DFT results

According to DFT (r2SCAN), Rb2Sb2STe2Se (space group P1) (remark: doubtful: the cell and its end members may not have kept one structure) has an enthalpy of mixing ΔH_mix from the P1 end members Rb2Sb2SSe3 and Rb2Sb2STe3 of 13.66 meV/atom.